First-principles data

monoclinic La3Al2In4 (#12)
functional: SG4
density of electronic states g(E) within roughly 0.2 eV on either side of the Fermi level: 0.466 states/eV per atom

monoclinic Cd2SnHg3Te6 (#8)
functional: DFT (r2SCAN)
minimum distance from Sn to its nearest neighbors: 3.013 Å
distance from Sn to its farthest first-shell neighbor: 3.126 Å

monoclinic CaMg2S3 (#12)
functional: DFT-PBEsol
bulk elastic modulus: 71 GPa

tetragonal Nb4Pt5Pd (#123)
functional: r2SCAN+SOC
volume per atom: 15.9 A^3/atom

Zr3TiO8 (Pmm2)
functional: DFT-PBEsol
m_h* (harmonic average over directions): 1.588 m_0

tetragonal ordered Ba1.5Sr0.5NiPO6 (#115)
functional: DFT (r2SCAN)
volume per atom: 11.8 A^3/atom

cubic Fe3Si (#225), +2.4% axial strain in the [001] direction
functional: LDA (VWN)
calculated E_gap: 0.00 eV
expt.: unstrained Fe3Si (Fm-3m): band gap 0 eV (metallic, no gap)

monoclinic ZrV2O6 (#8), parallel magnetic moments
functional: DFT (LDA)
net magnetic moment μ: 0.22 Bohr magnetons per atom

A15 Cr3Ge
functional: PET-OMAD-S (machine-learned potential)
volume per atom: 11.6 A^3/atom

orthorhombic Pu (#70), (010) in-plane biaxial strain of +3.6%
functional: LDA+SOC
remark: doubtful: it relaxed to a cell whose proportions differ from the given one's by over 8%
minimum optical phonon frequency ω_min at the Γ point (imaginary modes negative): 140.0 cm-1

tetragonal LaNiNb2O7F (#123)
functional: MACE-MPA-0 (machine-learned potential)
minimum optical phonon frequency ω_min at the Γ point (imaginary modes negative): -217.2 cm-1

monoclinic Cu2CdSiS2Se2 (#5)
functional: DFT-PBEsol
remark: without LO-TO splitting
highest-frequency Γ mode without LO–TO splitting: 478 cm-1

tetragonal ordered Hg0.5Zn0.5Se0.25Te0.75 (#115)
functional: GW (G0W0@HSE06)
energy at which optical absorption first reaches 10 per micrometre: 2.016 eV
589 nm reflectivity: 31.77 %
n(589 nm): 3.469
589 nm extinction coefficient: 0.604
n(193 nm): 1.973
193 nm extinction coefficient: 1.974

monoclinic Mn2GeI6 (#12)
functional: optB88-vdW+U
maximum atom-resolved spin moment: 4.583 μB

Zr3Ti3Sn2Ga (P-62m)
functional: HISS+SOC
volume per atom: 19.8 A^3/atom

monoclinic Ti2NbAl9 (#12)
functional: DFT (LDA)
calculated E_gap: 0.00 eV

orthorhombic Mn4Cu3Al (#71), under 6 GPa
functional: DFT (r2SCAN)
density of electronic states g(E) within roughly 0.2 eV on either side of the Fermi level: 0.703 states/eV per atom

orthorhombic WCuAl (#74)
functional: MACE-MPA-0 (machine-learned potential)
G_VRH: 94.00 GPa
VRH Young's modulus: 246.3 GPa
Poisson's ratio ν_H in the Hill approximation: 0.310
speed of sound (longitudinal, polycrystalline): 5.525 km/s
transverse sound velocity v_t of the polycrystalline aggregate: 2.898 km/s
θ_D^el: 404.6 K

Rb2LaBiTe4 (P2/m), at 1 GPa
functional: PET-OMat-S (machine-learned potential)
bulk elastic modulus: 29 GPa

Sc4RuNi2Zn (R-3m)
functional: r2SCAN+rVV10
E_f: -0.51 eV atom⁻¹

trigonal Cu3In2 (#164)
functional: DFT (r2SCAN)
crystal density: 8.378 g/cc
mean distance to the closest neighbouring atom: 2.564 Å
unit cell dimension a: 4.234 Å
c: 5.364 Å
average distance from the Cu site to the atoms in its nearest-neighbour shell: 2.664 Å

trigonal BaVO3 (#164)
functional: OFR2
remark: doubtful: it includes the strain energy of another functional's geometry
E_f: -2.86 eV atom⁻¹

tetragonal AuCuBi2O2S2 (#115)
functional: HSE06+D3(BJ)
calculated minimum vertical band gap: 1.514 eV
m_h* (harmonic average over directions): 0.466 m_0
median of the energy distribution of optical transitions: 5.129 eV

monoclinic LaY5As6 (#12), (010) in-plane biaxial strain of -2%
functional: DFT (r2SCAN)
density of electronic states g(E) within roughly 0.4 eV on either side of the Fermi level: 0.092 states/eV per atom
total energy per atom referenced to zero strain: 11.26 meV per atom
average of the two in-plane principal stresses (tension taken as positive): -3.566 GPa